Computed values

crystal & case & functional & remark & result \\
\hline
bare Si(111), with adatoms and rest atoms (2×2) & surface Si atom (bonded to 4 Si; 1.3 Å below the surface's top heavy atom; one of 9 alike) & PBEsol ΔSCF on r2SCAN+rVV10 geometries & the real surface's full reconstruction is left out & Si 2p3/2 XPS binding energy on the vacuum scale with single-line experimental calibration 104.29 eV; XPS chemical shift of Si 2p3/2 from the substrate component 0.07 eV \\
Mo(110), with half a layer of O in threefold hollows (2×1) & Si atom (bonded to 3 H, and to 2 Mo of the surface) of intact adsorbed Si2H6, coverage 0.89 per nm² & RPBE ΔSCF on r2SCAN+rVV10 geometries & its lab check passed, but had no case like this; partly dissociated, with a bond stretched by over 18% & Si 2p3/2 core-level binding energy (CLBE, Fermi-level reference, aligned to one measured peak) 99.47 eV \\
clean NiSi(010) slab (Miller indices referred to the Pnma cell with b shortest) & Si atom (in H7NSi3; bonded to 2 H and N, and to Ni of the surface) of reacted trisilylamine (split into H7NSi3 (on Ni and Si), H (on Si) and H (on Ni)), surface coverage 0.89 nm⁻² & r2SCAN ΔSCF on r2SCAN+rVV10 geometries & its lab check passed, but had no case like this; the thin slab distorts; the surface is metastable, as it has a lower form; other products may be lower & Si 2p3/2 core-level binding energy (CLBE, Fermi-level reference, aligned to one measured peak) 100.35 eV; XPS chemical shift of Si 2p3/2 from the substrate component 0.78 eV; initial-state term of ΔE$_{B}$(Si 2p3/2) relative to the substrate line 0.07 eV; final-state component of the Si 2p3/2 CLS (referenced to the substrate line) 0.71 eV \\
β-Si3N4(0001) with 6.0 NH2 and 6.0 NH per nm² & surface Si atom (bonded to 3 N, and to O of the adsorbate; 1.4 Å below the adsorbate-free surface's top heavy atom) beside reacted HCHO (turned into CH4NO (with NH2 from the slab, on Si)), coverage 0.67 per nm² & r2SCAN ΔSCF on r2SCAN+rVV10 geometries & its lab check passed, but had no case like this; other products may be lower & Si 2p3/2 binding energy (referenced to the vacuum level of the adsorbate-free surface, calibrated to one measured line) 105.01 eV; XPS chemical shift of Si 2p3/2 from the substrate component 0.34 eV; initial-state term of ΔE$_{B}$(Si 2p3/2) relative to the substrate line 0.10 eV; final-state component of the Si 2p3/2 CLS (referenced to the substrate line) 0.24 eV \\
bare, unpassivated (100) TiN & Si atom (bonded to H and 3 C) of intact adsorbed SiHMe3, surface coverage 0.86 nm⁻² & r2SCAN ΔSCF on r2SCAN+rVV10 geometries & its lab check passed, but had no case like this; the hole is probably overscreened in this small cell & Si 2p3/2 core-level binding energy (CLBE, Fermi-level reference, aligned to one measured peak) 102.11 eV \\
α-cristobalite SiO2(101) with 4.9 single silanols per nm² & Si atom (in a molecule with no bond to the surface; bonded to N and 3 C; one of 2 alike) of intact adsorbed SiMe3(NHSiMe3), coverage 0.61 per nm² & PBEsol ΔSCF on r2SCAN+rVV10 geometries & its lab check passed, but had no case like this & Si 2p3/2 binding energy (referenced to the vacuum level of the adsorbate-free surface, calibrated to one measured line) 105.94 eV; XPS chemical shift of Si 2p3/2 from the substrate component -2.47 eV \\
gaseous bis(diethylamino)silane (SiH2(NEt2)2) & Si atom (bonded to 2 H and 2 N), molecule in isolation & r2SCAN ΔSCF on r2SCAN+rVV10 geometries & - & Si 2p3/2 XPS binding energy on the vacuum scale with single-line experimental calibration 106.12 eV; Si 2p3/2 binding energy shift relative to Si bonded to 4 H in gas-phase SiH$_{4}$ -0.98 eV; initial-state term of ΔE$_{B}$(Si 2p3/2) relative to Si attached to 4 H in SiH$_{4}$ gas -0.34 eV; final-state relaxation contribution to the Si 2p3/2 chemical shift from silicon bonded to 4 hydrogen atoms in the free SiH$_{4}$ molecule -0.64 eV \\
bare (001) surface of C54-TiSi$_{2}$ & Si atom (bonded to 2 N and 2 C) of intact adsorbed SiMe2(NMe2)2, surface coverage 0.64 nm⁻² & r2SCAN ΔSCF on r2SCAN+rVV10 geometries & its lab check passed, but had no case like this; the thin slab distorts; the surface is metastable, as it has a lower form; the hole is probably overscreened in this small cell & Si 2p3/2 core-level binding energy (CLBE, Fermi-level reference, aligned to one measured peak) 102.19 eV; XPS chemical shift of Si 2p3/2 from the substrate component 3.21 eV; final-state component of the Si 2p3/2 CLS (referenced to the substrate line) 1.88 eV \\